Relaxed structures from a DFT study of an In dangling bond (backed by two P and one O) near the interface of HfO2 on In-terminated InP(001)

They can include metastable forms and reference structures, such as a clean host or a free molecule. Learned potentials proposed many of the starting structures, and made any amorphous part.

A reaction's end (H2Hf40In48O91P40, charge +1, net moment 1 μB), relaxed in r2SCAN:
221
Lattice="11.8136 0 0 0 11.8136 0 -0.8021 0.7051 27.9106" pbc="T T T"
H 8.47 9.278 0.019
In 9.169 5.555 0.134
In 5.316 9.115 0.107
O 1.285 1.616 0.252
In 11.75 8.773 0.263
In 8.722 0.509 0.59
In 11.628 3.205 0.779
P 7.665 10.023 0.936
In 2.785 0.109 1.083
P 7.181 4.524 1.493
P 10.167 7.373 1.647
P 4.054 7.561 1.646
P 1.435 4.874 1.694
P 4.319 1.934 1.796
P 1.092 10.361 1.956
P 10.103 1.776 2.198
In 5.689 6.079 2.997
In 8.656 8.915 3.076
In 5.763 0.248 3.204
In 2.712 3.333 3.249
In 11.664 6.061 3.265
In 2.715 8.953 3.345
In 8.445 3.281 3.386
In 11.57 0.129 3.467
P 7.093 7.565 4.572
P 1.291 1.726 4.708
P 4.252 4.735 4.688
P 10.066 4.692 4.745
P 9.97 10.434 4.7
P 4.195 10.57 4.666
P 7.086 1.712 4.827
P 1.198 7.566 4.81
In 5.647 9.05 6.134
In 2.713 0.212 6.201
In 8.579 0.169 6.212
In 11.532 3.14 6.185
In 5.598 3.219 6.239
In 2.73 6.115 6.228
In 8.556 6.156 6.188
In 11.506 9.056 6.233
P 1.195 4.639 7.639
P 10.084 1.628 7.667
P 4.139 1.717 7.682
P 7.099 4.671 7.699
P 4.177 7.617 7.684
P 10.034 7.587 7.686
P 7.12 10.484 7.658
P 1.187 10.561 7.662
In 8.585 3.127 9.113
In 2.635 3.185 9.148
In 11.53 6.107 9.137
In 5.638 12.005 9.07
In 5.606 6.124 9.202
In 8.584 9.037 9.197
In 2.637 9.062 9.152
In 11.533 11.985 9.216
P 4.149 10.574 10.547
P 7.108 1.623 10.573
P 1.175 1.73 10.638
P 10.055 4.608 10.575
P 1.146 7.596 10.644
P 4.045 4.686 10.66
P 7.113 7.565 10.671
P 10.103 10.439 10.701
In 5.551 3.1 11.956
In 5.596 9.102 12.032
In 2.693 12.054 12.02
In -0.241 3.269 12.127
In 8.59 6.018 12.109
In 8.564 11.922 12.067
In 2.532 6.145 12.219
In -0.319 8.922 12.311
P 10.02 1.702 13.434
P 6.999 4.527 13.442
P 4.111 7.724 13.546
P 1.323 10.554 13.507
P 4.171 1.663 13.581
P 7.051 10.504 13.577
P 9.996 7.338 13.738
P 0.964 4.795 13.771
In 2.835 3.444 14.737
In 11.372 11.879 14.706
In 8.325 2.907 14.846
In 5.616 6.133 14.796
In 8.404 8.887 14.993
In 2.962 9.392 15.089
In 5.769 12.117 15.064
O 10.185 10.199 15.17
O 3.981 5.083 15.61
In 11.003 6.011 15.786
O 7.219 1.506 15.931
O 9.495 4.33 15.898
O 7.09 7.171 15.886
O 4.464 10.645 16.013
H 2.136 8.961 16.533
O -0.412 7.943 16.737
O 2.489 3.086 16.791
O -0.196 11.833 16.773
O 0.923 5.644 17.144
Hf 10.699 9.869 17.051
O 8.603 9.055 17.153
Hf 3.094 5.113 17.429
O 5.035 1.172 17.605
O 6.969 3.64 17.689
Hf 8.901 4.106 17.791
O 6.795 11.253 17.772
O 9.094 2.065 17.913
O 10.237 5.777 17.948
O 2.965 7.119 17.853
Hf 7.17 7.411 17.869
Hf 4.813 10.873 17.948
O -0.032 2.815 17.99
Hf 7.084 1.534 18.132
Hf 3.358 2.023 18.237
Hf 0.948 7.551 18.242
O 5.8 8.818 18.259
O 9.726 11.144 18.307
Hf 10.907 1.083 18.388
O 4.358 3.863 18.358
O 5.446 6.321 18.36
O 0.566 9.548 18.354
O 2.902 11.79 18.425
Hf 0.043 4.551 18.815
O 7.818 5.614 18.947
Hf 8.084 10.193 19.008
O 2.011 4.865 19.226
Hf 5.955 4.569 19.436
Hf 4.224 7.671 19.411
O 8.485 7.993 19.397
O 3.961 9.782 19.531
O 9.898 4.142 19.609
O 0.425 11.899 19.634
Hf 1.846 10.442 19.681
O 6.277 2.594 19.836
O -0.236 6.873 19.91
O 7.699 12.277 19.884
Hf 9.488 6.342 20.019
O 2.122 8.19 19.961
O 3.042 2.479 20.161
O 10.368 1.491 20.527
O 4.125 5.624 20.508
O 6.787 9.815 20.62
O 9.487 10.148 20.597
O 4.973 12.113 20.658
O 0.277 4.064 20.813
Hf 2.286 4.298 21.177
Hf 10.934 11.475 21.269
Hf 6.736 1.397 21.385
O 4.838 8.001 21.376
O 0.515 9.891 21.37
Hf 4.958 10.222 21.407
Hf 10.215 3.286 21.472
O 6.463 4.989 21.483
O 2.797 11.09 21.506
O 9.272 5.207 21.731
Hf 0.951 7.788 21.711
Hf 3.336 1.253 21.756
O 8.21 2.727 22.06
Hf 8.21 9.878 22.105
O 1.931 2.67 22.334
Hf 4.988 6.139 22.316
O 1.791 5.983 22.373
O 4.963 2.086 22.526
O 8.237 7.95 22.474
O 6.719 11.401 22.595
O 0.414 12.261 22.646
O 9.667 11.187 22.864
O -0.495 7.707 22.956
O 2.275 8.755 22.989
O 3.861 4.533 23.064
Hf 7.825 4.596 23.146
O -0.666 3.364 23.291
Hf 1.596 10.678 23.282
O 4.596 10.198 23.385
O 2.731 0.777 23.791
O 6.514 6.077 23.84
Hf 0.729 2.044 23.948
O 4.019 6.8 24.116
O 8.042 9.805 24.247
O 6.473 3.312 24.285
O 9.076 5.901 24.308
Hf 4.529 2.995 24.37
Hf 2.209 5.65 24.403
O -0.072 9.998 24.363
Hf 8.053 7.713 24.455
O 8.883 3.387 24.631
Hf 6.257 10.852 24.575
O 2.137 3.564 24.701
O 5.991 8.473 24.739
Hf 3.709 8.813 24.726
O 10.851 0.843 24.808
O 0.166 5.855 24.815
Hf 9.855 10.754 24.841
Hf -0.125 7.998 24.917
O 5.295 0.933 24.966
Hf 10.41 4.603 25.143
O 2.44 10.368 25.128
O 1.96 7.569 25.276
O 7.931 11.982 25.273
O 9.786 8.53 25.408
Hf 7.647 2.105 25.521
Hf 5.492 6.573 25.683
Hf 3.429 12.08 25.781
O -0.121 3.157 25.881
O 4.897 4.662 25.916
O 1.421 1.158 26.008
O 4.812 10.418 26.006
O 3.696 2.378 26.367
O 7.342 6.869 26.378
O 4.181 7.825 26.646
Hf -0.677 1.163 26.699
Hf 1.821 3.233 26.695
O 2.213 5.193 26.717
O 10.438 11.061 26.884
O 9.267 1.883 26.956
O 9.832 5 27.126
O 0.244 8.185 27.064
O 6.671 2.4 27.27
In 2.034 7.149 27.507
In 5.036 3.592 27.779
O 3.269 11.554 27.765

A reaction's end (H2Hf40In48O91P40, charge +1, net moment 1 μB), relaxed in r2SCAN:
221
Lattice="11.8136 0 0 0 11.8136 0 -0.8021 0.7051 27.9106" pbc="T T T"
In 5.116 8.86 0.005
In 9.239 5.422 0.123
O 1.128 1.838 0.215
In 11.658 8.779 0.274
In 8.793 0.838 0.697
H 6.8 10.259 0.702
In 11.621 3.419 0.81
In 2.731 0.049 0.853
P 7.073 4.598 1.491
P 9.959 7.51 1.614
P 4.177 1.922 1.708
P 3.978 7.512 1.715
P 1.408 5.037 1.803
P 7.405 10.856 1.842
P 1.039 10.417 1.904
P 10.205 1.99 2.309
In 5.642 6.061 3.065
In 5.595 0.375 3.214
In 2.686 3.377 3.243
In 11.517 6.245 3.246
In 8.673 9.027 3.214
In 2.653 9.041 3.328
In 8.386 3.397 3.368
In 11.574 0.191 3.466
P 7.056 7.605 4.598
P 1.279 1.786 4.725
P 4.198 4.749 4.744
P 4.168 10.613 4.664
P 7.049 1.756 4.782
P 10.014 4.787 4.753
P 1.152 7.652 4.814
P 10.011 10.534 4.792
In 5.623 9.086 6.146
In 8.547 0.245 6.225
In 2.702 0.275 6.21
In 11.492 3.211 6.164
In 2.667 6.164 6.225
In 8.52 6.221 6.223
In 5.585 3.243 6.252
In 11.515 9.126 6.296
P 1.15 4.687 7.647
P 10.054 1.703 7.672
P 4.128 1.757 7.706
P 7.074 4.707 7.712
P 10.016 7.643 7.711
P 4.134 7.657 7.682
P 7.094 10.535 7.658
P 1.197 10.631 7.699
In 2.605 3.232 9.144
In 8.562 3.179 9.134
In 5.618 12.039 9.088
In 11.505 0.234 9.216
In 11.498 6.149 9.154
In 5.57 6.162 9.198
In 2.626 9.104 9.174
In 8.557 9.088 9.203
P 7.093 1.656 10.584
P 1.157 1.775 10.646
P 10.035 4.646 10.595
P 4.139 10.607 10.569
P 4.018 4.721 10.665
P 1.128 7.631 10.652
P 7.088 7.599 10.666
P 10.087 10.483 10.7
In 5.525 3.128 11.954
In 5.583 9.129 12.041
In 2.67 12.086 12.021
In -0.264 3.302 12.137
In 8.565 6.058 12.11
In 8.544 11.949 12.072
In 2.51 6.179 12.224
In -0.34 8.955 12.309
P 10.013 1.716 13.438
P 6.983 4.549 13.434
P 4.096 7.747 13.549
P 1.312 10.575 13.508
P 4.155 1.684 13.583
P 7.038 10.527 13.587
P 9.983 7.365 13.736
P 0.951 4.819 13.782
In 2.819 3.459 14.739
In 11.362 11.891 14.709
In 8.303 2.916 14.825
In 5.605 6.154 14.782
In 8.395 8.908 14.995
In 2.945 9.408 15.093
In 5.744 12.131 15.072
O 10.181 10.209 15.178
O 3.983 5.09 15.602
In 11.021 6.02 15.765
O 7.216 1.508 15.923
O 9.493 4.336 15.866
O 7.081 7.184 15.877
O 4.455 10.645 16.025
H 2.12 8.96 16.532
O -0.396 7.943 16.735
O 2.505 3.09 16.794
O -0.177 11.817 16.773
O 0.949 5.647 17.136
Hf 10.712 9.863 17.05
O 8.607 9.049 17.153
Hf 3.124 5.121 17.429
O 5.043 1.163 17.595
O 6.978 3.626 17.681
Hf 8.911 4.101 17.753
O 6.802 11.242 17.77
O 9.106 2.056 17.895
O 10.258 5.769 17.92
O 2.98 7.126 17.856
Hf 7.171 7.406 17.858
O -0.013 2.795 17.97
Hf 4.819 10.864 17.958
Hf 7.097 1.522 18.12
Hf 3.372 2.017 18.235
Hf 0.963 7.547 18.242
O 5.804 8.811 18.265
O 9.737 11.133 18.309
Hf 10.92 1.069 18.38
O 4.376 3.853 18.354
O 5.449 6.309 18.353
O 0.583 9.541 18.365
O 2.917 11.784 18.444
Hf 0.064 4.537 18.783
O 7.832 5.605 18.915
Hf 8.092 10.18 19.008
O 2.03 4.852 19.211
Hf 5.977 4.552 19.416
Hf 4.234 7.665 19.421
O 8.491 7.981 19.389
O 9.913 4.128 19.559
O 3.974 9.776 19.552
O 0.445 11.885 19.633
Hf 1.863 10.426 19.699
O 6.279 2.572 19.825
O -0.223 6.866 19.905
O 7.705 12.258 19.88
Hf 9.502 6.334 19.991
O 2.139 8.175 19.972
O 3.077 2.464 20.166
O 10.366 1.456 20.5
O 4.124 5.627 20.499
O 6.804 9.796 20.625
O 9.502 10.125 20.593
O 4.974 12.095 20.659
O 0.287 4.049 20.78
Hf 2.299 4.305 21.157
Hf 10.953 11.443 21.257
Hf 6.73 1.367 21.37
Hf 10.186 3.264 21.394
O 4.848 7.994 21.392
O 0.537 9.869 21.376
Hf 4.98 10.209 21.428
O 6.465 4.959 21.462
O 2.814 11.072 21.552
O 9.258 5.183 21.681
Hf 0.967 7.774 21.721
Hf 3.328 1.237 21.761
O 8.207 2.703 22.023
Hf 8.236 9.855 22.108
O 1.944 2.669 22.311
Hf 5 6.114 22.306
O 1.818 5.97 22.377
O 8.265 7.927 22.464
O 4.947 2.028 22.556
O 6.735 11.371 22.591
O 0.451 12.239 22.606
O 9.709 11.155 22.871
O 3.874 4.509 23.046
O -0.477 7.688 22.963
O 2.285 8.744 23.03
Hf 7.827 4.554 23.126
O 11.132 3.334 23.191
Hf 1.613 10.674 23.342
O 4.613 10.202 23.416
O 6.533 6.047 23.82
O 2.659 0.79 23.917
Hf 0.707 2.068 23.853
O 4.035 6.777 24.1
O 8.071 9.77 24.25
O 6.463 3.305 24.273
O 9.107 5.845 24.253
Hf 4.511 2.974 24.385
Hf 2.252 5.616 24.417
Hf 8.093 7.668 24.444
O -0.023 9.954 24.391
O 8.888 3.319 24.596
Hf 6.306 10.821 24.584
O 2.188 3.52 24.702
O 6.014 8.433 24.713
Hf 3.74 8.767 24.701
O 11.019 0.758 24.831
O 0.218 5.806 24.765
Hf -0.092 7.951 24.928
Hf 9.895 10.715 24.855
O 5.352 0.911 25.004
Hf 10.456 4.54 25.038
O 2.516 10.339 25.186
O 7.975 11.967 25.235
O 1.981 7.518 25.334
O 9.814 8.498 25.384
Hf 7.62 2.079 25.508
O -0.024 3.008 25.699
Hf 5.539 6.54 25.669
O 4.839 4.661 25.882
Hf 3.516 12.036 25.868
O 4.932 10.388 26.077
O 3.719 2.349 26.359
O 7.387 6.794 26.35
O 1.528 0.975 26.55
O 4.22 7.792 26.625
Hf -0.68 1.181 26.732
Hf 1.814 3.189 26.706
O 2.173 5.138 26.78
O 9.249 1.872 26.937
O 10.021 4.959 26.947
O 10.406 11.066 26.879
O 0.188 8.188 27.081
O 6.675 2.487 27.262
In 1.874 7.049 27.606
In 5.001 3.636 27.79
O 3.469 11.48 27.858

A reaction's end (H2Hf40In48O91P40, charge +1, net moment 1 μB), relaxed in r2SCAN:
221
Lattice="11.8136 0 0 0 11.8136 0 -0.8021 0.7051 27.9106" pbc="T T T"
O 1.333 1.608 0.227
In 9.144 5.586 0.155
In 11.662 8.818 0.226
In 5.264 9.241 0.219
H 9.592 10.469 0.253
In 8.761 0.168 0.595
In 11.523 3.105 0.713
In 2.724 0.123 1.13
P 7.155 4.498 1.495
P 1.312 4.826 1.65
P 3.999 7.544 1.634
P 10.034 7.478 1.641
P 6.923 10.538 1.733
P 4.306 1.909 1.848
P 1.034 10.35 1.981
P 10.011 1.697 2.147
In 5.633 6.053 2.977
In 8.459 9.001 3.082
In 2.627 3.325 3.218
In 11.545 6.067 3.204
In 5.595 0.197 3.306
In 8.412 3.209 3.348
In 2.641 8.912 3.33
In 11.492 0.13 3.459
P 7.035 7.505 4.601
P 1.24 1.702 4.714
P 4.19 4.702 4.673
P 10 4.657 4.726
P 9.928 10.403 4.713
P 4.084 10.507 4.739
P 7.037 1.653 4.814
P 1.126 7.513 4.792
In 5.598 8.995 6.148
In 2.63 0.189 6.229
In 11.483 3.127 6.168
In 5.549 3.178 6.21
In 2.676 6.083 6.212
In 8.501 6.108 6.189
In 11.457 9.019 6.221
In 8.546 11.945 6.213
P 1.149 4.613 7.64
P 10.04 1.612 7.667
P 4.093 1.691 7.682
P 7.041 4.623 7.697
P 4.117 7.575 7.695
P 9.986 7.55 7.684
P 1.122 10.524 7.679
P 7.074 10.453 7.66
In 8.54 3.102 9.121
In 11.493 6.087 9.142
In 5.599 11.983 9.073
In 2.6 3.168 9.152
In 5.562 6.09 9.207
In 2.597 9.039 9.163
In 8.546 9.011 9.199
In 11.482 11.967 9.224
P 7.069 1.597 10.58
P 1.145 1.705 10.636
P 10.019 4.585 10.573
P 4.116 10.552 10.55
P 4.008 4.659 10.673
P 7.075 7.539 10.669
P 1.112 7.573 10.65
P 10.062 10.415 10.707
In 5.523 3.08 11.98
In 5.572 9.088 12.046
In 2.67 12.039 12.033
In -0.27 3.252 12.127
In 8.568 6.008 12.118
In 8.526 11.901 12.086
In 2.506 6.132 12.238
In -0.341 8.914 12.326
P 9.995 1.687 13.425
P 6.981 4.516 13.444
P 1.308 10.536 13.514
P 4.146 1.643 13.598
P 4.091 7.709 13.554
P 7.017 10.494 13.593
P 9.985 7.328 13.736
P 0.939 4.772 13.769
In 11.355 11.875 14.704
In 2.819 3.437 14.762
In 5.615 6.13 14.81
In 8.319 2.906 14.857
In 8.396 8.889 15.014
In 2.96 9.384 15.109
In 5.752 12.121 15.118
O 10.175 10.193 15.167
O 3.977 5.072 15.596
In 11.001 6.015 15.811
O 7.235 1.494 15.929
O 9.491 4.328 15.885
O 7.092 7.178 15.881
O 4.466 10.618 16.034
H 2.104 8.946 16.528
O -0.402 7.949 16.728
O 2.499 3.087 16.807
O -0.188 11.831 16.759
O 0.949 5.657 17.133
Hf 10.713 9.873 17.055
O 8.616 9.048 17.158
Hf 3.131 5.125 17.444
O 5.059 1.164 17.572
O 6.994 3.634 17.687
Hf 8.924 4.097 17.792
O 2.995 7.13 17.844
O 6.814 11.249 17.78
O 9.104 2.056 17.91
O 10.25 5.771 17.92
Hf 7.188 7.406 17.875
O -0.059 2.837 17.955
Hf 4.835 10.864 17.972
Hf 7.102 1.53 18.15
Hf 3.394 2.023 18.238
Hf 0.975 7.558 18.232
O 4.394 3.861 18.348
O 5.46 6.314 18.347
O 5.822 8.813 18.271
O 0.583 9.552 18.344
O 9.747 11.142 18.313
Hf 10.923 1.091 18.386
O 2.932 11.792 18.423
Hf 0.066 4.562 18.806
O 7.838 5.611 18.944
Hf 8.103 10.19 19.026
O 2.04 4.868 19.212
Hf 5.98 4.572 19.447
Hf 4.245 7.671 19.423
O 8.495 7.99 19.401
O 3.979 9.78 19.538
O 9.921 4.165 19.61
O 0.45 11.907 19.613
Hf 1.866 10.447 19.679
O 6.294 2.593 19.836
O -0.218 6.86 19.881
O 2.14 8.187 19.948
O 7.723 12.279 19.892
Hf 9.512 6.342 20.023
O 3.08 2.484 20.153
O 10.395 1.503 20.509
O 4.157 5.628 20.501
O 6.796 9.825 20.624
O 9.499 10.14 20.604
O 5.002 12.115 20.651
O 0.312 4.06 20.789
Hf 2.318 4.307 21.169
O 0.541 9.901 21.344
Hf 10.953 11.482 21.254
Hf 6.766 1.41 21.404
O 4.85 8.008 21.383
Hf 4.971 10.227 21.431
Hf 10.241 3.297 21.476
O 6.493 5 21.484
O 2.83 11.096 21.492
O 9.304 5.228 21.736
Hf 0.984 7.798 21.715
Hf 3.383 1.264 21.758
O 8.239 2.746 22.043
Hf 8.209 9.902 22.118
O 1.978 2.683 22.318
Hf 5.014 6.141 22.331
O 1.825 5.986 22.359
O 5.011 2.104 22.525
O 8.215 7.979 22.497
O 6.717 11.417 22.604
O 0.435 12.274 22.615
O 9.668 11.227 22.837
O -0.477 7.718 22.937
O 2.297 8.759 22.979
O 3.918 4.534 23.067
Hf 7.858 4.62 23.16
O -0.604 3.403 23.256
Hf 1.626 10.691 23.261
O 4.618 10.201 23.415
O 2.737 0.759 23.753
Hf 0.763 2.068 23.912
O 6.519 6.071 23.854
O 4.028 6.804 24.131
O 6.559 3.281 24.338
O 9.087 5.953 24.313
O 8.041 9.852 24.259
O -0.061 10.022 24.295
Hf 4.613 3.004 24.403
Hf 2.222 5.672 24.401
Hf 8.046 7.753 24.481
O 8.969 3.438 24.574
Hf 6.251 10.894 24.609
O 10.837 0.919 24.743
O 2.183 3.592 24.688
O 0.186 5.902 24.8
O 5.992 8.477 24.764
Hf 3.732 8.814 24.77
Hf 9.88 10.804 24.806
O 5.228 0.915 24.932
Hf -0.118 8.043 24.904
O 2.453 10.373 25.12
Hf 10.434 4.67 25.161
O 1.962 7.608 25.279
O 7.959 12.036 25.28
O 9.795 8.579 25.394
Hf 7.826 2.155 25.605
Hf 5.492 6.559 25.71
Hf 3.404 12.091 25.771
O 1.432 1.224 25.908
O -0.078 3.237 25.879
O 4.97 4.627 25.955
O 4.834 10.441 26.088
O 3.717 2.385 26.396
O 7.342 6.885 26.387
Hf -0.611 1.195 26.636
Hf 1.849 3.275 26.677
O 2.236 5.232 26.689
O 4.178 7.799 26.654
O 10.671 11.071 26.75
O 9.411 2.021 26.97
O 9.796 5.044 27.119
O 0.197 8.198 27.067
O 6.747 2.266 27.302
In 2.005 7.177 27.49
O 3.13 11.576 27.74
In 5.121 3.474 27.797

A reaction's end (H2Hf40In48O91P40, charge +1, net moment 1 μB), relaxed in r2SCAN:
221
Lattice="11.8136 0 0 0 11.8136 0 -0.8021 0.7051 27.9106" pbc="T T T"
In 9.151 5.564 0.145
O 1.333 1.638 0.248
In 5.31 9.251 0.243
In 11.763 8.734 0.284
In 11.66 3.251 0.74
In 2.771 0.149 1.138
H 9.165 1.365 1.215
P 7.147 4.562 1.499
P 10.058 7.454 1.635
P 4.028 7.574 1.633
P 7.115 10.528 1.587
P 1.415 4.921 1.706
P 4.33 1.956 1.818
P 1.074 10.366 1.943
P 10.091 1.873 2.146
In 5.648 6.097 3.004
In 8.5 8.98 3.089
In 5.731 0.236 3.178
In 2.675 3.345 3.25
In 11.584 6.105 3.244
In 2.69 8.949 3.342
In 11.47 0.103 3.4
In 8.41 3.318 3.377
P 7.054 7.536 4.612
P 1.213 1.707 4.651
P 4.223 4.731 4.69
P 9.936 10.416 4.703
P 4.176 10.57 4.657
P 7.079 1.681 4.778
P 10.034 4.706 4.751
P 1.165 7.566 4.8
In 5.616 9.042 6.14
In 2.661 0.213 6.16
In 8.564 0.16 6.207
In 11.504 3.137 6.169
In 5.58 3.185 6.203
In 2.698 6.111 6.22
In 8.524 6.145 6.211
In 11.483 9.057 6.229
P 1.165 4.631 7.63
P 10.058 1.63 7.662
P 4.099 1.707 7.652
P 7.064 4.638 7.69
P 4.141 7.611 7.684
P 10.01 7.588 7.688
P 7.093 10.485 7.654
P 1.165 10.563 7.653
In 8.559 3.119 9.115
In 2.614 3.179 9.135
In 11.505 6.102 9.133
In 2.611 9.062 9.149
In 5.602 12.005 9.054
In 5.579 6.109 9.189
In 8.559 9.038 9.194
In 11.511 11.984 9.207
P 4.126 10.572 10.544
P 7.077 1.613 10.567
P 1.156 1.726 10.633
P 10.032 4.602 10.572
P 1.124 7.59 10.64
P 4.02 4.677 10.657
P 7.089 7.554 10.659
P 10.084 10.437 10.697
In 5.531 3.096 11.954
In 5.577 9.097 12.021
In 2.672 12.05 12.018
In -0.262 3.264 12.122
In 8.571 6.016 12.105
In 8.542 11.917 12.058
In 2.511 6.142 12.215
In -0.339 8.917 12.307
P 9.998 1.696 13.429
P 6.983 4.522 13.441
P 4.095 7.721 13.542
P 1.305 10.547 13.508
P 4.155 1.656 13.581
P 7.036 10.495 13.571
P 9.979 7.334 13.737
P 0.947 4.788 13.77
In 2.822 3.442 14.733
In 11.351 11.873 14.701
In 8.309 2.901 14.848
In 5.607 6.136 14.79
In 8.39 8.883 14.996
In 2.956 9.393 15.088
In 5.765 12.115 15.057
O 10.164 10.197 15.176
O 3.976 5.078 15.602
In 11.002 6.005 15.78
O 7.212 1.497 15.94
O 9.487 4.322 15.895
O 7.078 7.176 15.887
O 4.47 10.639 16.017
H 2.139 8.977 16.543
O -0.41 7.941 16.73
O 2.491 3.083 16.79
O -0.212 11.828 16.769
O 0.928 5.642 17.142
Hf 10.687 9.861 17.054
O 8.601 9.046 17.163
Hf 3.102 5.109 17.425
O 5.041 1.164 17.621
O 6.975 3.631 17.7
Hf 8.906 4.099 17.79
O 2.971 7.116 17.844
O 6.802 11.246 17.799
O 9.095 2.056 17.917
O 10.242 5.77 17.939
Hf 7.178 7.409 17.871
O -0.036 2.813 17.988
Hf 4.819 10.868 17.951
Hf 7.086 1.527 18.152
Hf 3.363 2.022 18.235
Hf 0.953 7.549 18.231
O 5.813 8.815 18.283
O 9.73 11.13 18.331
Hf 10.906 1.08 18.385
O 4.368 3.857 18.353
O 5.451 6.315 18.352
O 0.562 9.545 18.352
O 2.908 11.786 18.425
Hf 0.049 4.55 18.813
O 7.826 5.614 18.942
Hf 8.085 10.187 19.039
O 2.02 4.855 19.22
Hf 5.964 4.563 19.437
Hf 4.23 7.662 19.404
O 8.484 7.995 19.415
O 3.962 9.777 19.532
O 9.904 4.144 19.609
O 0.433 11.9 19.63
Hf 1.846 10.438 19.67
O 6.281 2.59 19.85
O -0.228 6.866 19.898
O 7.709 12.279 19.908
Hf 9.497 6.339 20.016
O 2.126 8.185 19.95
O 3.055 2.474 20.159
O 10.38 1.495 20.53
O 4.135 5.619 20.502
O 9.485 10.154 20.628
O 6.782 9.847 20.666
O 4.997 12.1 20.7
O 0.286 4.068 20.813
Hf 2.295 4.297 21.171
Hf 10.948 11.478 21.264
Hf 6.749 1.402 21.414
O 4.846 7.995 21.366
O 0.527 9.891 21.362
Hf 4.931 10.197 21.417
Hf 10.221 3.29 21.474
O 6.476 4.985 21.485
O 2.811 11.087 21.497
O 9.281 5.217 21.732
Hf 0.97 7.788 21.707
Hf 3.361 1.255 21.757
O 8.229 2.738 22.073
Hf 8.208 9.923 22.142
O 1.942 2.67 22.328
Hf 5.004 6.138 22.311
O 1.808 5.983 22.367
O 4.974 2.107 22.527
O 8.228 7.995 22.504
O 0.433 12.251 22.643
O 6.773 11.462 22.688
O -0.481 7.704 22.947
O 9.689 11.22 22.879
O 2.295 8.754 22.978
O 3.872 4.543 23.07
Hf 7.838 4.601 23.163
O -0.667 3.353 23.296
Hf 1.635 10.677 23.266
O 4.607 10.187 23.407
O 2.752 0.767 23.774
O 6.529 6.094 23.836
Hf 0.749 2.043 23.933
O 4.044 6.822 24.099
O 6.489 3.309 24.291
O 9.097 5.922 24.303
O 8.085 9.855 24.29
Hf 4.551 2.999 24.383
Hf 2.247 5.648 24.392
O -0.033 9.968 24.353
Hf 8.072 7.734 24.475
Hf 6.248 10.813 24.628
O 8.879 3.408 24.674
O 2.149 3.57 24.691
O 10.873 0.821 24.807
O 0.19 5.84 24.799
O 6.021 8.515 24.774
Hf 3.711 8.808 24.772
Hf 9.961 10.716 24.815
Hf -0.107 7.945 24.911
O 5.295 0.918 24.97
Hf 10.411 4.608 25.146
O 2.449 10.374 25.127
O 1.969 7.569 25.263
O 9.819 8.524 25.408
Hf 7.629 2.133 25.609
Hf 5.498 6.562 25.68
O 7.831 11.892 25.65
Hf 3.431 12.087 25.786
O -0.115 3.168 25.893
O 4.87 4.671 25.897
O 1.435 1.187 25.951
O 4.809 10.417 26.087
O 3.709 2.38 26.37
O 7.352 6.859 26.369
O 4.175 7.776 26.633
Hf -0.616 1.192 26.691
Hf 1.852 3.248 26.684
O 2.209 5.202 26.713
O 10.442 11.055 26.889
O 9.336 1.839 26.982
O 9.837 5.039 27.117
O 0.254 8.174 27.059
O 6.718 2.511 27.24
In 2.062 7.154 27.508
In 5.08 3.583 27.787
O 3.184 11.595 27.759
In 8.312 11.857 27.831
